Compound & Symmetry & Functional & Volume [Å³/atom] \\
\hline
Ag2MoO5 & C2/c & r2SCAN+U & 13.9 \\
Mg3 Se2 Te1 & Cc, No. 9 & r2SCAN+rVV10 & 28.3 \\
C6 Cs1 In1 N6 Ru1 & F-43m, No. 216 & r2SCAN meta-GGA & 20.6 \\
Al2 Ca3 F2 O5 & I4/mmm, No. 139 & HSEsol & 11.0 \\